Calculations on Bi substituting for Ir in Sc2Ir2O7 (Fd-3m) (1 in 8) with r2SCAN-L (remark: doubtful: it includes the strain energy of another functional's geometry) yield a ΔE_sub of -0.09 eV.
Calculations on the S_O defect (next to 1 Ca and 2 Sn) in monoclinic K2CaSnO4 (P2/m) (1 of 16 replaced) with SevenNet-0 (machine-learned potential) yield a ΔE_sub of 2.40 eV.
Calculations on the P_O defect (5-fold site) in orthorhombic Cd2SnO4 (1 of 16 replaced) with optB86b-vdW (remark: doubtful: it includes the strain energy of another functional's geometry) yield a ΔE_sub of 4.93 eV.
Calculations on the W_Hf defect in rhombohedral HfNb4MoN6 (R3) (1 of 4 replaced) with MACE-MPA-0 (machine-learned potential) yield a ΔE_sub of 3.47 eV.
Calculations on the Ta_Zr defect in cubic MgZrPtAg (F-43m) (1 of 8 replaced) with DFT (PBEsol) yield a ΔE_sub of 1.31 eV.
Calculations on Fe substituting for V in D022 VPt3 (I4/mmm) (1 in 9) with PET-OMat-S (machine-learned potential) yield a ΔE_sub of 1.18 eV.
Calculations on Al substituting for Sn (site 3 of 3) in Sn5BiSe6 (C2/m) (1 in 20) with DFT (r2SCAN) (remark: doubtful: the cells may differ in a second way, such as a distortion that only some of them made, so their differences needn't come from the stated change) yield a ΔE_sub of -0.41 eV.
With hybrid DFT (HSE06), we obtain for the W_U defect in tetragonal YUO4 (I41/amd) (1 of 4 replaced) (remark: doubtful: the cell's symmetry or starting geometry may have kept it from a lower structure) a ΔE_sub of 7.11 eV.
With SevenNet-0 (machine-learned potential), we obtain for the Si_Mg defect in post-perovskite MgGeO3 (Cmcm) (1 of 6 replaced) a ΔE_sub of 3.74 eV.
Calculations on the As_Ga defect in hexagonal InGaO3 (P63/mmc) (1 of 6 replaced) with DFT-LDA (remark: doubtful: it includes the strain energy of another functional's geometry) yield a ΔE_sub of 3.32 eV.
With r2SCAN-L, we obtain for the Co_Cr defect in cubic MoCr2 (Fd-3m) (1 of 16 replaced) a ΔE_sub of -0.15 eV.
With revTPSS, we obtain for the Cl_C defect in trigonal TaMo3CN3 (P3m1) (1 of 4 replaced) (remark: doubtful: it includes the strain energy of another functional's geometry) a ΔE_sub of 3.78 eV.